Calculated properties

solid Nb(C5H15N2Si)2(NtBu)(NMe2) (C5H15N2Si has SMILES CN(C)[N-][Si](C)(C)C), molecular crystal, space group P21/c, 4 formula units per primitive cell, hypothetical packing copied from the Ta analogue by rev-vdW-DF2 → mean Nb-N bond length 2.105 Å, shortest intermolecular C-H contact 2.66 Å, shortest intermolecular H-H contact 2.24 Å, shortest intermolecular C-C contact 3.63 Å